DFT results

When Ca₂GeSiN₄ [I-4] is calculated with r²SCAN+rVV10, the shear modulus μ is 73 GPa and the modulus of elasticity in tension is 186 GPa.

When Li₃Ta₈Ir₈Al₃Sn₅ [Pmm2] is calculated with GGA-PBEsol, the bulk modulus is 195 GPa.

When Zn₂InGaAs₂Te₂ [Pm] is calculated with r²SCAN+rVV10, the hydrogenic donor binding energy is 6.0 meV, the effective donor Bohr radius a_D is 95.9 Å and the static dielectric constant for point-charge screening is 12.6.

When Hg₃₂Be₆RuSbSe₄₀ [P2] is calculated with r²SCAN+rVV10, the atomic volume is 26.6 Å3/atom.

We ran r²SCAN on WIr₂ [Cmcm] and found that its heat of formation is -0.34 eV atom⁻¹.

We ran the study of doping limits (r²SCAN, against HSE06's band edges) on NaBC [P-6m2] and found that its n-type doping limit below the conduction band minimum is 0.43 eV.

We ran r²SCAN on Ac₃Ni₄Rh₂B₆C₃ [I4/mmm] and found that its bulk modulus is 168 GPa.

When CdPdSn₂O₆ [Cmmm] is calculated with r²SCAN+rVV10, the shear modulus μ is 65 GPa and the modulus of elasticity in tension is 174 GPa.

When Ho₃PON₄ [I4/mcm] is calculated with r²SCAN+rVV10, the atomic volume is 11.5 Å3/atom.

When MnScVO₄ [P4₁22] is calculated with r²SCAN, the ρ_calc is 4.46 g cm⁻³, the energy above the convex hull of competing phases is 9 meV atom⁻¹ and the cohesion energy is 6.21 eV atom⁻¹.

We ran r²SCAN on Nb2N [P-3m1] and found that its atomic volume is 13.7 Å3/atom.

When Hf4PdAu [P4/mmm] is calculated with r²SCAN, the ρ_calc is 14.23 g cm⁻³, the energy above the convex hull of competing phases is 2 meV atom⁻¹, the cohesion energy is 5.98 eV atom⁻¹ and the DOS at E_F is 0.63 per eV per atom.

We ran GGA-PBEsol on a BaZnO₂(10-10) slab [P3₁21] and found that its surface energy σ is 0.91 J m⁻².

When W₁₈TcS₃₅ [P3m1] is calculated with r²SCAN+rVV10, the shear modulus μ is 42 GPa and the modulus of elasticity in tension is 103 GPa.

We ran HSE on RbCdF₃ [I4/mcm] and found that its calculated lowest direct bandgap is 5.28 eV.

When Mg3N6Te2 [C2/m] is calculated with r²SCAN+rVV10, the ρ_calc is 5.46 g cm⁻³, the energy above the convex hull of competing phases is 486 meV atom⁻¹ and the cohesion energy is 3.62 eV atom⁻¹.

When Gd₂Ti₂O₅Se₂ [I4/mmm] is calculated with r²SCAN, the heat of formation is -3.08 eV atom⁻¹.

We ran HSE on BiGe₇O₁₅F [P1] (spin-restricted) and found that its atomic volume is 17.0 Å3/atom.

We ran r²SCAN on SrCa4Ni18 [R3m] and found that its heat of formation is -0.04 eV atom⁻¹.

We ran r²SCAN on the (110) surface of LiYCuAl [F-43m] and found that its surface energy σ is 1.23 J m⁻².

When Mn₄AlB₄ [Immm] (element: Al) is calculated with r²SCAN, the surface energy for the energetically favored orientation and termination is 1.62 J m⁻², the WF of the most easily formed facet in its most stable termination is 4.02 eV and the plan-view Al share of the lowest-surface-energy plane is 88 %.

When Os2Al3 [I4/mmm] is calculated with r²SCAN, from the Fermi surface, the mean plasma frequency is 4.45 eV.

When Ca₃₆SnN₁₂Te₁₇ [C2] is calculated with r²SCAN, the atomic volume is 25.0 Å3/atom.

We ran r²SCAN on the (11-20) surface of Y3Pt4 [R-3] and found that its vacuum work function is 3.93 eV.